Computed values

We ran MACE-MPA-0 (machine-learned potential) on a neutral cadmium-site vacancy (site 4 of 5) in Cd$_{5}$HgSeTe$_{5}$ (space group P3m1) (pure-element reservoirs, 36-atom supercell) and found that its E$_{form}$ is 1.7 eV.
When a neutral Zr vacancy in Zr2Br5Cl (space group Amm2) (32-atom cell, from the pure elements) is calculated with DFT (LDA) (remark: doubtful: it includes the strain energy of another functional's geometry), the E$_{form}$ is 1.8 eV.